DFT results

1. NbGaSr₂O₆ (#225): DFT-PBEsol ΔE_f -2.83 eV per atom
2. Mn₂₁B₆Sn₂ (#225): DFT-PBE ΔE_f -0.14 eV per atom
3. Sn₃Sr₂Ba₂Si₅ (#8): DFT-PBE ΔE_f -0.36 eV per atom
4. Al₂YLaO₆ (#121): DFT-PBE (remark: doubtful: it includes the strain energy of another functional's geometry) ΔE_f -3.23 eV per atom